Calculated properties

HSE run on Nb2NiGe2 [C2/m], (100) surface plane, 17.1 Å thick (remark: doubtful: it includes the strain energy of another functional's geometry) finished: specific surface energy = 2.0 J m-2
HSE run on LiCuAlGaSe4 [I-4] (remark: doubtful) finished: orientationally averaged effective hole mass (harmonic average) = 0.540 mₑ
MACE-MPA-0 (machine-learned potential) run on La4Sn2O [I4/mmm] finished: ΔH_f = -1.4 eV/atom
r²SCAN run on CaAlAsO [P63mc], neutral Al interstitial (Al_i), 32-atom simulation cell (remark: doubtful: the moment doesn't fit the electron count, so bands are partly filled on this k-mesh) finished: net spin magnetic moment per cell = 0.550 μB, largest atomic spin magnetic moment = 0.019 μB
HSE run on BaScCuTe3 [P21/m], (001) surface plane, 9.2 Å thick finished: ionisation energy = 5.2 eV
r²SCAN run on SnPtO4 [Cmmm], (100) surface plane, 9.8 Å thick finished: specific surface energy = 1.8 J m-2
optB88-vdW run on Al4PAsSb2 [P3m1] finished: calculated band-gap energy = 0.4 eV
r²SCAN run on W2CoPt5 [Amm2] finished: mean atomic volume = 15 Å³/atom
GGA-PBEsol run on Na4CdAs2 [R-3m], (11-20) surface plane, 5.1 Å thick finished: conduction band minimum below the vacuum level = 2.5 eV
r²SCAN run on ScHf2Si2 [P4/mbm] finished: lattice parameter a = 7.021 Å, lattice parameter c = 3.697 Å
HISS run on Au4In10Bi [P-1], neutral interstitial B (B_i), 30-atom simulation cell finished: DOS near E_F (about ±0.4 eV) = 0.299 states/eV per atom
GGA-PBEsol run on Nb3W2Mo4 [P-3m1], Ag-for-Mo substitution (Ag_Mo) (next to 4 Nb and 4 W), 1 of 16 replaced finished: substitution energy E_sub = 2.2 eV
LDA run on Pt3Pd7 [C2/m] finished: calculated band-gap energy = 0.0 eV
mTASK run on BaAu2O2 [I41/amd], neutral vacancy on the Au sublattice (V_Au), 30-atom simulation cell finished: calculated largest spacing between adjacent energy levels near the Fermi level = 3.024 eV, calculated gap between the highest occupied and lowest unoccupied levels = 0.000 eV
GGA-PBEsol run on Zr2VTe4 [C2/m] finished: ΔH_f = -0.8 eV/atom
BEEF-vdW run on β-nickel pyrophosphate, (110) surface plane, 5.0 Å thick (remark: not the ground state) finished: largest atomic spin magnetic moment = 1.611 μB